compound, symmetry, functional, remark, result
Hg4S3Se, Pmn21, TASK, -, directionally averaged hole effective mass (harmonic mean) 0.140 mₑ
CdZn5S5Se, P3m1, r²SCAN-L, -, directionally averaged hole effective mass (harmonic mean) 0.478 mₑ
BeZn3SeTe2S, Pmm2, r²SCAN+D3(BJ), -, "directionally averaged hole effective mass (harmonic mean) 0.295 mₑ; maximum phonon frequency at Γ (simulation cell) 486.2 1/cm; E_mix (ref. BeZn3SeTe3 and BeZn3SeS3, both Pmm2) 35.06 meV atom⁻¹"
RbCdYBr3Cl3, P1, r²SCAN-L, doubtful, directionally averaged hole effective mass (harmonic mean) 2.740 mₑ
MgWO4, C2/c, r2SCAN, doubtful, directionally averaged hole effective mass (harmonic mean) 1.519 mₑ
Ag2MnSnS4, I-42m, HSE06, doubtful, directionally averaged hole effective mass (harmonic mean) 4.557 mₑ
MgCd2ZnS4, R3m, r2SCAN, -, directionally averaged hole effective mass (harmonic mean) 0.508 mₑ
CaHgBr2, R-3m, r²SCAN+rVV10+SOC, -, directionally averaged hole effective mass (harmonic mean) 1.771 mₑ